Q: What does GGA-PBEsol give for Co [P63/mmc] (in shear on (11-22) along [-1-123], other stresses relaxed)?
A: The strain perpendicular to the slip plane at a shear strain of 1.4% is 0.0 %, the strain perpendicular to the slip plane at a shear strain of 3.5% is 0.3 %, the strain perpendicular to the slip plane at a shear strain of 7% is 0.9 %, the strain perpendicular to the slip plane at a shear strain of 10.5% is 1.9 %, the strain perpendicular to the slip plane at a shear strain of 12.2% is 2.6 % and the strain perpendicular to the slip plane at a shear strain of 14% is 3.3 %.

Task: estimate the ωB97M-V//ωB97X-D3(BJ) result for the gas-phase dissociative electron attachment e⁻ + Hf(iPr)(NMe2)3 → Hf(NMe2)3 + iPr⁻ (remark: not checked against measurements).
Answer: thermochemical threshold at 0 K 3.41 eV

Q: What does rev-vdW-DF2 give for the reaction Ru(CH2CHCHCH2)(CO)3* → Ru(CH2CHCHCH2)(CO)2* + CO* on Ru(0001) precovered with 7.5 CO per nm² (1.59 nm² cell) (remark: this method missed its lab check on clean surfaces' barriers; the saddle has no imaginary mode on a rigid slab)?
A: The reaction barrier measured from the adsorbed reactant is 0.03 eV and the energy of the activated complex relative to the reactant in the gas phase is -3.12 eV.

Q: What does DD-PBE0 on HSE06 geometries give for the S–Ti complex (S_N–Ti_Al) in wurtzite aluminium nitride [P63mc, hexagonal] (charge 0, spin 1, about C3v symmetry, nucleus: Al with 4 N at 1.89 to 1.93 Å, 4.35 Å from the atom with the most spin) (remark: the isotropic part lacks core polarization)?
A: The a_iso(²⁷Al) is -2.23 MHz and the ²⁷Al anisotropic hyperfine constant b (A∥ = a + 2b) is -0.04 MHz.

Task: estimate the r²SCAN+rVV10 on rescaled r²SCAN geometries result for Cl bound to the Ta vacancy in Ta2C (ditantalum carbide) [P-3m1, trigonal] (3 Ta and 3 C around the Cl atom, energy to form the vacancy counted, Cl2 gas as the Cl source, removed Ta placed in a pure Ta reservoir) (remark: not checked against measurements).
Answer: heat of solution without zero-point correction 4.01 eV and heat of solution with the ZPE correction calculated in r2SCAN 4.05 eV

Q: What does r²SCAN+rVV10 give for an isolated slab with 6 metal-atom layers built from bulk ferroelectric Pca21 Hf0.5Zr0.5O2 in the (100) orientation (polar axis c, Hf and Zr in alternate planes, 1×2 cell, bare, doped with 1 Ta for Hf and 1 N for O per 51 Å² cell, dopants in the middle layers) (remark: not checked against measurements; the doped film is only metastable)?
A: The distance between the closest pair of Ta and N atoms is 1.95 Å and the average change in bond vectors far from the dopants is 0.02 Å.

Q: What does ωB97M-V/SMD//B3LYP-D4 with no outer waters and a literature proton hydration energy give for the formation of [Sr(C6H4O2)(OH)(H2O)6]⁻ from [Sr(C6H4O2)(H2O)6] and H2O in aqueous solution with release of H⁺ (ligand, in any protonation state: catecholate) (remark: this method missed its lab check; the method's mean absolute error on like measurements is 4.1 log units)?
A: The pKa (25 °C) is 16.3 and the standard reaction free energy ΔG° at 25 °C is 93.3 kJ/mol.

Q: What does r²SCAN+rVV10 on rescaled r²SCAN geometries give for interstitial F (F_i) in Zr (zirconium) [P63/mmc, hexagonal] (energetically favored site, fluorine surrounded by 6 Zr, supplied by HF decomposition giving off H2) (remark: not checked against measurements)?
A: The heat of solution without zero-point correction is -1.52 eV and the heat of solution with the ZPE correction calculated in r2SCAN is -1.59 eV.

Q: What does ωB97X-D3(BJ) give for the gas-phase addition OsO4 + HF → OsO3(OH)F?
A: The Hirshfeld (stockholder) charge of osmium in the product is 0.96 e.

Task: estimate the HSE06 + one-dimensional multiphonon theory result for Cu replacing Si (Cu_Si) in Si2N2O (disilicon dinitride oxide) [Cmc21, orthorhombic] (net spin moment: 1 μB for charge -2, 0 μB for charge -3) (remark: the repulsion is overstated; depends on where the coupling is taken; such values missed their lab check badly, and real capture can be far faster).
Answer: electron capture cross section by direct multiphonon emission at 300 K for the defect in charge state -2 3.7e-21 cm², electron capture cross section by direct multiphonon emission at 150 K for the defect in charge state -2 5e-23 cm², electron capture cross section by direct multiphonon emission at 450 K for the defect in charge state -2 2.8e-20 cm², electron capture coefficient C_n at 300 K by direct multiphonon capture, initial charge state -2 6.3e-14 cm³/s and local Arrhenius activation energy of the electron-capture cross-section σ_n at about 300 K, trap charge -2 before capture 0.14 eV

Q: What does HSE06 at r²SCAN's lattice give for the C–Te complex (C_As–Te_As) in CuAu-type GaInAs2 (In and Ga in alternate (001) planes (the real alloy is mostly random), charge 0, Cs symmetry, local vibrational mode: the 3rd highest of 3)?
A: The harmonic vibrational frequency (64-site supercell, single k-point) is 520 cm-1.

Task: estimate the rev-vdW-DF2 result for the decomposition of WBr5* to WBr4* + Br* over silicon-terminated tetragonal WSi2(112) with preadsorbed chlorine (6.4 atoms/nm²) (A = 1.24 nm²) (remark: this method missed its lab check on clean surfaces' barriers; the layer has a lower arrangement that the search missed; the surface itself rearranges; the layer rearranges into a higher form than its reference, and a lower one may exist; may include a further rebuilding of the surface; any barrier to entering the layer is left out).
Answer: energy of the activated complex relative to the reactant in the gas phase -0.50 eV